| compound | system | functional | remark | result |
|---|---|---|---|---|
| hydrogen interstitial defect in amorphous In-Ga-Zn oxide of metal composition In:Ga:Zn = 3:2:1 | model 8 (174 atoms/cell), Fermi level at EC, reservoir ½H2 | HISS | a learned potential made the glass; not checked against measurements; includes a lasting rearrangement of the glass | ΔEf of OH adjacent to two trapped electrons at its lowest-energy site (q = -1) -0.35 eV |
| interstitial H in amorphous In-Hf oxide (In:Hf = 5:1) | 155-atom sample no. 6, Fermi level at the conduction band minimum, against ½H2 | HISS | a learned potential made the glass; not checked against measurements; includes a lasting rearrangement of the glass | ΔEf of OH adjacent to two trapped electrons at its lowest-energy site (q = -1) -0.10 eV |
| hydrogen interstitial defect in amorphous In-Ga-Zn oxide of metal composition In:Ga:Zn = 1:1:2 | model 1 (162 atoms/cell), Fermi level at EC, reservoir ½H2 | DD-PBE0 | a learned potential made the glass; not checked against measurements | lowest defect formation energy over all sites, charge state +1 -0.77 eV |
| hydrogen interstitial defect in amorphous In-Sn-Zn oxide of metal composition In:Sn:Zn = 4:1:1 | model 5 (150 atoms/cell), Fermi level at EC, reservoir ½H2 | DD-PBE0 | a learned potential made the glass; not checked against measurements | lowest defect formation energy over all sites, charge state +1 -1.40 eV; E_form at the most stable site (q = -1, hydride only for q = -1) 0.70 eV |
| interstitial hydrogen in amorphous indium silicon oxide (In:Si = 5:1) | mean over samples, EF = E_CBM, vs. ½H2 | HSE06 (relaxed in HSE06) | a learned potential made the glass; not checked against measurements | lowest defect formation energy over all sites, charge state +1 -1.30 eV; E_form at the most stable site (q = -1, hydride only for q = -1) 0.64 eV |
| H_i in amorphous SnO2 | model 6 (156 atoms/cell), Fermi level at EC, reservoir ½H2 | HSE06 | a learned potential made the glass; not checked against measurements | lowest defect formation energy over all sites, charge state +1 -1.97 eV; E_form at the most stable site (q = -1, hydride only for q = -1) 0.46 eV; ΔEf of OH adjacent to two trapped electrons at its lowest-energy site (q = -1) -0.84 eV |
| H_i in a melt-quenched a-InGaZnO4 model, dT/dt = -3 K/ps during the quench | model 7 (168 atoms/cell), Fermi level at EC, reservoir ½H2 | HISS | a learned potential made the glass; not checked against measurements | ΔEf of OH adjacent to two trapped electrons at its lowest-energy site (q = -1) -0.23 eV |